## free-standing (-111) slab of monoclinic (P21/c) ZrO2 with 6 cation layers, clean surfaces, 1 Sr substituting for Zr and 1 O vacancy per 44 Å² cell, dopants in the surface cation layer
PBEsol on r2SCAN+rVV10 geometries results
remark: the same calculation in r2SCAN+rVV10 missed its lab check
segregation energy from the film's middle (negative if favorable): -2.308 eV per Sr